First-principles data

Formula, Symmetry, Case, Functional, Result
Ta4FeCo, I422, "(100) surface, 9.0 Å film", vdW-DF2, electron work function 4.03 eV
orthorhombic Cs2PdAuO4 (010), Amm2, t_film = 10.4 Å, r²SCAN, ⟨d_NN⟩ 2.218 Å; slab thickness between the outermost nuclei 7.917 Å; minimum interatomic distance 1.974 Å